Calculated properties

r²SCAN+rVV10 predicts that a shorted HfO2-based FeCAP (Pca21 phase, (111) orientation) with NiSi2(111) electrodes terminated by silicon (6 cation planes thick, fluorite-type NiSi2 strained to fit the film, abrupt single-domain model, polarization counted from cubic fluorite, at the interface that the polarization points away from) (remark: not checked against measurements; the electrode is strained by up to 6.5%; the film reconstructed here) has an areal density of O(film)–Si(electrode) contacts of 6.7 per nm², a shortest O(film)–Si(electrode) distance of 1.69 Å, a mean contact distance d(O_film–Si_electrode) of 1.74 Å, an areal density of Hf(film)–Si(electrode) contacts of 22.3 per nm², a shortest Hf(film)–Si(electrode) distance of 3.09 Å and a mean contact distance d(Hf_film–Si_electrode) of 3.28 Å.
r²SCAN+rVV10 predicts that a shorted capacitor of polar (Pca21) Hf0.5Zr0.5O2 (001) between Si-ended CoSi2(001) electrodes (10 cation planes thick, ordered alloy, fluorite-type CoSi2 strained to fit the film, abrupt single-domain model, polarization counted from cubic fluorite, at the interface that the polarization points toward) (remark: not checked against measurements; the electrode is strained by up to 5.1%) has an areal density of O(film)–Si(electrode) contacts of 7.6 per nm², a shortest O(film)–Si(electrode) distance of 1.73 Å, a mean contact distance d(O_film–Si_electrode) of 1.73 Å, an areal density of Hf(film)–Si(electrode) contacts of 15.1 per nm², a shortest Hf(film)–Si(electrode) distance of 2.82 Å and a mean contact distance d(Hf_film–Si_electrode) of 2.96 Å.
r²SCAN+rVV10 predicts that a shorted capacitor of polar (Pca21) HfO2 (001) between Si-ended WSi2(001) electrodes (8 cation planes thick, tetragonal WSi2 strained to fit the film, abrupt single-domain model, polarization counted from cubic fluorite, at the interface that the polarization points away from) (remark: not checked against measurements) has an areal density of O(film)–Si(electrode) contacts of 7.6 per nm², a shortest O(film)–Si(electrode) distance of 1.66 Å, a mean contact distance d(O_film–Si_electrode) of 1.69 Å, an areal density of O(film)–W(electrode) contacts of 1.9 per nm², a shortest O(film)–W(electrode) distance of 2.37 Å and a mean contact distance d(O_film–W_electrode) of 2.37 Å.